Li2CdSe2 (P3m1) by DFT (r2SCAN) -> inverse polar-phonon emission rate of hot electrons 11.3 fs, hot-electron cooling rate via polar phonon emission 2.060 eV/ps, hot-electron mass 0.187 m₀, hot-hole polar optical phonon emission time 4.8 fs, Fröhlich cooling rate of a hot hole 4.925 eV/ps, hot-hole mass 1.112 m₀
Li2ZnSe2 (R3m) by DFT (r2SCAN) -> inverse polar-phonon emission rate of hot electrons 15.2 fs, hot-electron cooling rate via polar phonon emission 2.084 eV/ps, hot-electron mass 0.204 m₀, hot-hole polar optical phonon emission time 6.6 fs, Fröhlich cooling rate of a hot hole 4.813 eV/ps, hot-hole mass 1.105 m₀